LDA gives ordered GeS0.25Te0.75 [Pm] (biaxial ε∥ = +4.5% in (010) ∥ {11-20}_hex of the parent lattice) a calculated largest spacing between adjacent energy levels near the Fermi level of 0.255 eV and a calculated energy gap between occupied and unoccupied states of 0.255 eV. PBE gives a Te dopant on an As site (Te(As)) in Al3P2As [P3m1] (site fraction 1/4) a calculated largest spacing between adjacent energy levels near the Fermi level of 1.097 eV and a calculated energy gap between occupied and unoccupied states of 0.000 eV.